In3Ir2Sc3, thin film exposing the (10-10) face, thickness ≈ 13 Å, indices referred to the ordered cell, Y substituted for the outermost Sc by GGA-PBEsol → vacuum work function 3.2 eV
MgRh2Si (Cmcm), (001) surface plane, 17.5 Å thick film by GGA-PBEsol → vacuum work function 4.2 eV
Co2Ge3 (C2/c), (010) surface plane, 9.9 Å thick film by r²SCAN → vacuum work function 4.6 eV
Hf2RhRu (Fm-3m), (110) surface plane, 6.8 Å thick film by GGA-PBEsol → vacuum work function 4.3 eV
Ba2SrAu6 (P6/mmm), (10-10) surface, 21.4 Å film by r2SCAN+SOC → vacuum work function 3.2 eV
CoAg3Cu2 (C2/m), (100) surface, 4.1 Å film by PBEsol+SOC → vacuum work function 4.5 eV
Ag4Sn (I4/m), (101) surface plane, 10.6 Å thick film by GGA-PBEsol → vacuum work function 4.2 eV
AlIrNiZr (F-43m), (110) surface plane, 8.8 Å thick film by DFT-LDA → vacuum work function 3.9 eV
AlBaCu2 (R-3m), (11-20) surface plane, 12.8 Å thick film by r²SCAN → vacuum work function 2.9 eV
MnRhSb (F-43m), (110) surface plane, 10.6 Å thick film by DFT-LDA → vacuum work function 4.7 eV
Ca3Si4Zn2 (C2/m), (110) surface plane, 7.7 Å thick film by r²SCAN → vacuum work function 3.5 eV
Y3Zn2Ga, (110) film, about 8 Å thick, with Sn for the outermost Ga by GGA-PBEsol → vacuum work function 3.8 eV